DFT results

transition-state theory on optB88-vdW//r2SCAN+rVV10 run on hydroxylated m-ZrO2(-111) slab carrying 4.5 bridging OH per nm², reaction MoO2(acac)2 → MoO2(acac)* + acac* (MoO2(acac)2 = bis(acetylacetonato)dioxomolybdenum), 1.33 nm² cell, gas at 10 Pa (remark: r2SCAN+rVV10 missed its lab check on sticking probabilities; a lower path may exist; includes a rearrangement of the surface; the saddle may be that of another motion; with estimated vibrations) finished: log k (base 10, k in s⁻¹) for the surface reaction from the adsorbed state at 250 °C = 6.6